Computed values

Rb2TaCl3F (space group Immm)
functional: SCAN+rVV10
remark: doubtful: it includes the strain energy of another functional's geometry
formation enthalpy: -1.69 eV per atom

Ga2 Na2 Se3 Te1 (space group No. 5)
functional: HSE06
formation enthalpy: -0.91 eV per atom

FrAgF5 (space group C2/m)
functional: HSE06
formation enthalpy: -1.41 eV per atom

ZrPtS3Se (space group Cm)
functional: rVV10
formation enthalpy: -0.93 eV per atom

Mg<sub>2</sub>In<sub>2</sub>Se<sub>3</sub>Te<sub>2</sub> (space group P-3m1, #164)
functional: PET-OMAD-S+D3(BJ) (machine-learned potential)
formation enthalpy: -0.69 eV per atom

HfTeF2 (space group R3m)
functional: PET-MAD-S 1.6 (machine-learned potential)
formation enthalpy: -2.60 eV per atom

In<sub>2</sub>AlP<sub>2</sub>As (space group Cm, #8)
functional: LDA
remark: doubtful: it includes the strain energy of another functional's geometry
formation enthalpy: -0.32 eV per atom

Pb4GeSn3 (space group Amm2)
functional: r2SCAN
formation enthalpy: 0.14 eV per atom

CsLuInF<sub>7</sub> (space group Amm2, #38)
functional: SOGGA
formation enthalpy: -3.19 eV per atom

In5Ga2AsSb6 (space group R3m)
functional: PBEsol
formation enthalpy: -0.09 eV per atom

HfTi<sub>2</sub>Sn (space group Pmmm, #47)
functional: PBEsol
formation enthalpy: -0.27 eV per atom

LaCo<sub>2</sub>SiGe (space group I4mm, #107)
functional: r2SCAN
formation enthalpy: -0.59 eV per atom

MgSb<sub>2</sub> (space group Immm, #71)
functional: r2SCAN
formation enthalpy: -0.12 eV per atom

ordered CaTe<sub>0.2</sub>Se<sub>0.8</sub> (space group Immm, #71)
functional: MACE-MPA-0 (machine-learned potential)
formation enthalpy: -1.95 eV per atom

Ta5W3N8 (space group C2/m)
functional: rVV10
remark: doubtful: it includes the strain energy of another functional's geometry
formation enthalpy: -0.66 eV per atom

Rb<sub>2</sub>ScInI<sub>4</sub>Br<sub>2</sub> (space group P-1, #2)
functional: r2SCAN
formation enthalpy: -1.64 eV per atom

Al6WO12 (space group R-3)
functional: PBEsol
formation enthalpy: -2.79 eV per atom

Y2O2BrI (space group P4mm)
functional: rVV10
formation enthalpy: -3.11 eV per atom

HfZrCSi (space group Pmn2<sub>1</sub>, #31)
functional: PBEsol
formation enthalpy: -0.53 eV per atom

ZrGeO<sub>4</sub> (space group I4<sub>1</sub>/amd, #141)
functional: PBEsol
formation enthalpy: -2.62 eV per atom

Mg<sub>2</sub>PbSiAs<sub>4</sub> (space group I-4, #82)
functional: PBEsol
formation enthalpy: -0.19 eV per atom

half-Heusler HfIrAs
functional: HSE06
formation enthalpy: -1.14 eV per atom

Sr2Sn4Sb3As (space group Cm)
functional: r2SCAN
formation enthalpy: -0.52 eV per atom

Ca<sub>4</sub>CdCuO<sub>6</sub> (space group C2/m, #12)
functional: TPSS
remark: doubtful: it includes the strain energy of another functional's geometry
formation enthalpy: -2.17 eV per atom

ordered MgGe<sub>2</sub>S<sub>1.5</sub>Se<sub>1.5</sub> (space group Cm, #8)
functional: vdW-DF-cx
remark: doubtful: it includes the strain energy of another functional's geometry
formation enthalpy: -0.64 eV per atom

PdNi<sub>2</sub>In (space group P4/mmm, #123)
functional: r2SCAN+rVV10
formation enthalpy: -0.17 eV per atom

GaAlAsBi (space group R3m, #160)
functional: LDA
remark: doubtful: it includes the strain energy of another functional's geometry
formation enthalpy: -0.13 eV per atom

RuP4 (space group C2221)
functional: r2SCAN
formation enthalpy: -0.49 eV per atom

ordered Zr<sub>0.5</sub>Ti<sub>2.5</sub>Sn (space group I4/mmm, #139)
functional: OFR2
formation enthalpy: -0.29 eV per atom

Al<sub>5</sub>P<sub>3</sub>Se<sub>3</sub> (space group Pmm2, #25)
functional: PBEsol
formation enthalpy: -0.68 eV per atom

YFClI (space group R3m)
functional: SevenNet-l3i5+D3(BJ) (machine-learned potential)
formation enthalpy: -2.75 eV per atom

ZnSnSSe (space group P2/m, #10)
functional: HSE06
formation enthalpy: -0.43 eV per atom